- V_O with added N near the a-HfO₂/a-SiO₂ interface, distance from interface 1 into the amorphous HfO₂: 1.2 Å: HISS (remark: one site in one model; not checked against measurements) binding energy (positive if bound) relative to a free N atom (charge 0 before and after) 5.97 eV, binding energy (positive if bound) relative to a free N atom (Fermi level at the CBM of amorphous HfO2) 9.70 eV
- zincblende Si₀.₅Ge₀.₅ (F-43m, #216), pair made of a B dopant on a Ge site and a P dopant on a Si site (BGe–PSi), an ordered alloy, charge 0, C3v symmetry, local vibrational mode: the 4th highest of 5, 2-fold degenerate, in a phonon gap: r²SCAN (remark: its lab check passed, but had no case like this) harmonic wavenumber 284 cm-1, harmonic wavenumber (¹⁰B in place of ¹¹B at the defect's B) 285 cm-1
- Br-covered Si(100)-p(2×1) with all dimers doubly occupied (one Br per dimer Si), C atom (in C2H6Al; bonded to 3 H and Al; one of 2 alike) of reacted AlMe3 (split into C2H6AlBr (with Br from the slab, with no bond to the surface) and CH3 (on Si)), adsorbed at a surface density of 0.85 × 10¹⁴ per cm²: HSE06 ΔSCF on r2SCAN+rVV10 geometries (remark: its lab check passed, but had no case like this; other products may be lower) core-level C 1s binding energy (from the vacuum level of the adsorbate-free surface, calibrated to one measured line) 288.71 eV
- bare Au(111) slab, surface Au atom (bonded to 2 H and 9 Au; 0.2 Å above the adsorbate-free surface's top heavy atom) beside the adsorbed product of the step H2 → H* + H* (H2 dissociates at a bond to H), adsorbed at a surface density of 0.86 × 10¹⁴ per cm²: r2SCAN+rVV10 (remark: the real surface's full reconstruction is left out; the product may have lower forms) shortest bond length Au-H 1.88 Å, longest bond length Au-H 1.89 Å, shortest bond length Au-Au 2.85 Å, longest bond length Au-Au 3.09 Å
- amorphous oxide of In and Zn in the atomic ratio 2:1, In atom (bonded to 5 O; to 6 O without the defect; 2.57 Å from the defect) at interstitial H (charge +1; as a hydroxyl; nearest metals Zn at 2.5 Å, In at 2.6 Å, In at 2.7 Å, In at 3.1 Å and Zn at 3.1 Å): r²SCAN (remark: such values missed their lab check, which had only other elements; a learned potential made the glass; includes a lasting rearrangement of the glass) quadrupole coupling C_Q of ¹¹⁵In -189 MHz, field-gradient asymmetry η 0.16
- adsorbed SiI₃N(C(CH₃)(NCH₃))(CH₃) on the Co/Si-terminated (110) surface of CoSi₂: optB88-vdW//rev-vdW-DF2 (remark: the same calculation in rev-vdW-DF2 missed its lab check on binding energies; a lower, chelated state may have been missed; some starts fell apart, so it may be short-lived) harmonic free energy of adsorption at 10 Pa (200 °C) 0.57 eV, harmonic free energy of adsorption at 10 Pa (300 °C) 0.92 eV, harmonic free energy of adsorption at 10 Pa (400 °C) 1.27 eV
- magnesium oxide (MgO) (Fm-3m, #225), pair made of a F dopant on an O site and a N dopant on an O site (FO–NO), charge 0, atom: Mg with 1 N at 2.04 Å, 4 O at 2.04 to 2.13 Å and 1 F at 2.28 Å, 2.0 Å from the defect: PBEsol ΔSCF on r2SCAN geometries (remark: such values missed their lab check, which had only other elements; the frozen core may make Mg's shifts 10 to 20% too large) core-level Mg 2p binding-energy shift (relative to the perfect crystal) -0.30 eV
- cobalt aluminide (CoAl) (Pm-3m, #221), O atoms dispersed at random in the lattice interstices, concentration of 6.1 per 100 lattice sites, magnetic moments initialized parallel: GGA-PBEsol (remark: the interstitials may not be on their most stable site; not fully relaxed) shortest distance from O to the nearest O 2.32 Å, shortest distance from O to the nearest Al 1.77 Å, shortest distance from O to the nearest Co 1.83 Å, shortest distance from Al to the nearest Al 2.64 Å, shortest distance from Al to the nearest Co 2.24 Å, shortest distance from Co to the nearest Co 2.50 Å
- clean AlN(10-10), I atom (bonded to Al of the surface) of reacted SiH2I2 (split into H2ISi (on Al and N) and I (on Al)), adsorbed at a surface density of 1.08 × 10¹⁴ per cm²: r2SCAN ΔSCF on r2SCAN+rVV10 geometries (remark: its lab check passed, but had no case like this; other products may be lower) core-level I 3d5/2 binding energy (from the vacuum level of the adsorbate-free surface, calibrated to one measured line) 624.52 eV
- the reaction AlH(CH3)Cl* → Al(CH3)Cl* + H* on Al-terminated NiAl(100): harmonic transition-state theory on rev-vdW-DF2 (remark: this method missed its lab check on barriers) log10 of the forward rate constant in s⁻¹ (200 °C) 9.3, log10 of the forward rate constant in s⁻¹ (300 °C) 10.0, log10 of the forward rate constant in s⁻¹ (400 °C) 10.4, log10 of the backward rate constant in s⁻¹ (300 °C, per site at unit coverages) 9.5, log10 of the reaction probability per collision from the gas (300 °C) 0.0
- (101)-oriented alpha-cristobalite SiO₂ with 4.9 Q3 Si-OH surface sites per nm², band of the O-H stretch of weakly hydrogen-bonded OH bonded to Hf and Si (one mode per cell) at the reacting site after the step O-HfCl3* + tBuOH → O-HfCl2(OtBu)* + HCl (earlier: HfCl4 binds at O-H and loses Cl as HCl), in-plane cell area of 1.6 nm²: GGA-PBEsol (remark: such values missed their lab check in r2SCAN+rVV10; the product may have lower forms) harmonic wavenumber 3437 cm-1
- anatase-phase TiO₂ in which 1 Zn and 2 Sb replace Ti atoms in a cell of 16 formula units, fully optimized lattice, most stable atomic arrangement found: LDA (remark: the same calculation in r2SCAN+rVV10 missed its lab check; the rutile cell can't hold a distortion that may lower it; these methods wrongly put other TiO2 phases below rutile) energy relative to the rutile phase 25.2 meV per formula unit
- PtSSe (Se/Pt/S, bottom to top) atop monolayer HfS₂, AbC BaC stacking, stacking listed bottom to top, anions in uppercase, layers strained to a common in-plane lattice constant: HSE06-D3(BJ) on r2SCAN+rVV10 geometries (remark: not checked against measurements) electrostatic potential step (vacuum above minus below) -878.4 mV
- In-Ga-Zn oxide (amorphous, 2:1:1 metal atomic ratio), O atom (bonded to 1 Ga and 3 Zn; 2.90 Å from the defect) at an O vacancy holding one H (charge -1; as H on metal; the missing O was bonded to 1 In, 1 Ga and 1 Zn; nearest metals Zn at 1.5 Å, Ga at 1.8 Å, In at 2.0 Å, Ga at 2.7 Å and Zn at 3.5 Å): r²SCAN (remark: such values missed their lab check; a learned potential made the glass; the structure isn't a minimum in HSE06; it may ionize in a larger cell; metals trap two of the electrons, and in HSE06 such forms are almost never as stable as charge +1) quadrupole coupling C_Q of ¹⁷O 3.02 MHz, field-gradient asymmetry η 0.12
- In-Ga-Zn oxide (amorphous, 2:3:1 metal atomic ratio), O atom (neighbours Ga at 1.82 Å (which has 4 O), Ga at 1.84 Å (4 O), Zn at 2.09 Å (5 O)), pristine, quenched model 5, 1 eV broadening, energies calibrated against the measured ZnO peak: r2SCAN with half a core hole (remark: not checked against measurements; a learned potential made the glass) peak cross-section of the O K-edge absorption (1st of 5 peaks) 1.09 Mb, peak cross-section of the O K-edge absorption (2nd of 5 peaks) 0.99 Mb, peak cross-section of the O K-edge absorption (3rd of 5 peaks) 1.05 Mb, peak cross-section of the O K-edge absorption (4th of 5 peaks) 0.65 Mb, peak cross-section of the O K-edge absorption (5th of 5 peaks) 0.54 Mb
- rutile tin dioxide, Caᵢ migration, path: the lowest for long-range travel along one line, charge +2: r²SCAN (remark: not checked against measurements) lowest principal value of the saddle's elastic dipole less the ground state's orientation average (positive if it expands the crystal) -2.9 eV, middle principal value of the saddle's elastic dipole less the ground state's orientation average (positive if it expands the crystal) 0.7 eV, highest principal value of the saddle's elastic dipole less the ground state's orientation average (positive if it expands the crystal) 0.7 eV